| Crystal | Symmetry | Case | Method | Result | expt. |
|---|---|---|---|---|---|
| RbInSe | Cmcm | +2% uniaxial strain along [010] | r2SCAN meta-GGA | softest optical mode frequency at q = 0 (negative if unstable) 44.53 cm⁻¹ | - |
| SrAgBi | P-6m2 | - | HSE06 hybrid DFT | softest optical mode frequency at q = 0 (negative if unstable) 37.89 cm⁻¹ | - |
| 1T-hafnium(IV) sulfide | - | -3% uniaxial strain parallel to [11-20] | rev-vdW-DF2 | softest optical mode frequency at q = 0 (negative if unstable) 146.3 cm⁻¹; directionally averaged lattice thermal conductivity κ_L at room temperature 13.01 W/m-K; basal-plane (⊥ c) lattice thermal conductivity at room temperature 17.94 W/m-K; c-axis lattice thermal conductivity at room temperature 3.133 W/m-K; orientation-averaged phonon thermal conductivity at room temperature for isotopically pure material 13.10 W/m-K | - |
| ZnLaLuSiO6 | R3 | - | r2SCAN meta-GGA | softest optical mode frequency at q = 0 (negative if unstable) 124.9 cm⁻¹; mean high-frequency relative permittivity 4.267; n_avg (long-wavelength limit, mean over directions) 2.066; extraordinary minus ordinary refractive index -0.053 | - |
| HgCd6SeTe6 | R3m | - | DFT (PBEsol) | softest optical mode frequency at q = 0 (negative if unstable) 15.22 cm⁻¹; directionally averaged lattice thermal conductivity κ_L at room temperature 2.237 W/m-K; basal-plane (⊥ c) lattice thermal conductivity at room temperature 2.362 W/m-K; c-axis lattice thermal conductivity at room temperature 1.988 W/m-K; orientation-averaged phonon thermal conductivity at room temperature for isotopically pure material 2.259 W/m-K | - |
| Cd4Hg2S3TeSe2 | Cm | biaxially strained by -2.4% in the (001) plane | DFT (PBEsol) | softest optical mode frequency at q = 0 (negative if unstable) 20.75 cm⁻¹ | - |
| Zn2Hg2SeTe3 | P3m1 | - | DFT (PBEsol) | softest optical mode frequency at q = 0 (negative if unstable) 20.44 cm⁻¹ | - |
| TiSe2I2 | C2/m | on the lattice of ZrSe2I2 | r²SCAN+D3(BJ) | softest optical mode frequency at q = 0 (negative if unstable) 45.35 cm⁻¹ | - |
| ordered PtS0.6SeTe0.4 | P3m1 | - | r²SCAN+D3(BJ) | softest optical mode frequency at q = 0 (negative if unstable) 13.98 cm⁻¹ | - |
| MgSnO3 (magnesium metastannate) | P21/m | - | r2SCAN meta-GGA | softest optical mode frequency at q = 0 (negative if unstable) 92.90 cm⁻¹ | - |
| LiTiZnGa | Pmmm | - | DFT (PBEsol) | softest optical mode frequency at q = 0 (negative if unstable) 69.03 cm⁻¹ | - |
| ordered CdS0.5Te0.5 | Pmn21 | - | DFT-LDA | softest optical mode frequency at q = 0 (negative if unstable) 25.49 cm⁻¹ | - |
| NiAs-type BaO | P63/mmc | -1.2% uniaxial strain along [1-100] | DFT (PBEsol) | softest optical mode frequency at q = 0 (negative if unstable) 82.01 cm⁻¹; mean high-frequency relative permittivity 4.671; n_avg (long-wavelength limit, mean over directions) 2.161 | unstrained BaO (Fm-3m): electronic permittivity 3.9 (from n squared), refractive index 1.98 (at 589.3 nm, 293 K) |
| SnGe4Si | Imm2 | under 3 GPa pressure | SevenNet-l3i5 (machine-learned potential) | softest optical mode frequency at q = 0 (negative if unstable) 55.61 cm⁻¹ | - |
| ScInSb2S6 | R3m | biaxially strained by -3% in the (0001) plane | rVV10 | softest optical mode frequency at q = 0 (negative if unstable) 20.06 cm⁻¹ | - |
| V3W5 | Im-3m | - | DFT (PBEsol) | softest optical mode frequency at q = 0 (negative if unstable) 150.1 cm⁻¹ | - |
| ordered InSe0.75S0.25 | R3m | -0.5% uniaxial strain parallel to [11-20] | MACE-MPA-0+D3(BJ) (machine-learned potential) | softest optical mode frequency at q = 0 (negative if unstable) 17.06 cm⁻¹ | - |
| RhAg4 | I4/m | - | PET-OMat-S (machine-learned potential) | softest optical mode frequency at q = 0 (negative if unstable) 101.8 cm⁻¹ | - |
| GeS2 (germanium disulphide) | P3121 | biaxially strained by +0.75% in the (0001) plane | optB88-vdW | softest optical mode frequency at q = 0 (negative if unstable) 51.79 cm⁻¹ | - |
| SrInO6I | P312 | in the RaInO6I lattice | r2SCAN meta-GGA | softest optical mode frequency at q = 0 (negative if unstable) 69.51 cm⁻¹; mean high-frequency relative permittivity 3.067; n_avg (long-wavelength limit, mean over directions) 1.751 | - |
| CaH4O2BrCl | Imm2 | - | MACE-MPA-0 (machine-learned potential) | softest optical mode frequency at q = 0 (negative if unstable) 40.30 cm⁻¹ | - |
| MgHfO3 | R32 | - | PET-OMAD-S (machine-learned potential) | softest optical mode frequency at q = 0 (negative if unstable) 153.4 cm⁻¹; directionally averaged lattice thermal conductivity κ_L at room temperature 9.600 W/m-K; basal-plane (⊥ c) lattice thermal conductivity at room temperature 8.023 W/m-K; c-axis lattice thermal conductivity at room temperature 12.75 W/m-K; orientation-averaged phonon thermal conductivity at room temperature for isotopically pure material 9.651 W/m-K | - |
| Sr2MgSb2 | Cmc21 | -2.4% uniaxial strain parallel to [001] | r2SCAN meta-GGA | softest optical mode frequency at q = 0 (negative if unstable) 61.97 cm⁻¹ | - |
| Zr2AgCd | P4/mmm | in the Zr2AgZn lattice | r2SCAN meta-GGA | softest optical mode frequency at q = 0 (negative if unstable) 108.4 cm⁻¹ | - |
| CuInSnTe3Se | P1 | - | r2SCAN meta-GGA | softest optical mode frequency at q = 0 (negative if unstable) 53.54 cm⁻¹ | - |
| Rh2In2Sn | P-3m1 | biaxially strained by -1.5% in the (0001) plane | HSE06 hybrid DFT | softest optical mode frequency at q = 0 (negative if unstable) 121.8 cm⁻¹ | - |
| stannite Ag2CdSnSe4 | - | under biaxial strain of +4.5% in the (110) plane, other dimensions fixed | PET-OMat-S (machine-learned potential) | softest optical mode frequency at q = 0 (negative if unstable) 33.35 cm⁻¹ | - |
| MgRuZn | Imma | - | PET-OMat-S (machine-learned potential) | softest optical mode frequency at q = 0 (negative if unstable) 76.83 cm⁻¹ | - |
| HfZr2S2Se4 | P3m1 | - | r²SCAN+D3(BJ) | softest optical mode frequency at q = 0 (negative if unstable) 19.95 cm⁻¹ | - |
| monoclinic barium bismuth oxide | C2/m | under biaxial strain of +2% in the (001) plane, other dimensions fixed | r2SCAN meta-GGA | softest optical mode frequency at q = 0 (negative if unstable) 37.82 cm⁻¹ | - |
| LaHgO6I | P312 | - | r²SCAN+D3(BJ) | softest optical mode frequency at q = 0 (negative if unstable) -37.18 cm⁻¹; mean high-frequency relative permittivity 4.016; n_avg (long-wavelength limit, mean over directions) 2.004; extraordinary minus ordinary refractive index -0.139 | - |
| La2PtMgN | P4/mmm | - | r2SCAN meta-GGA | softest optical mode frequency at q = 0 (negative if unstable) 10.10 cm⁻¹ | - |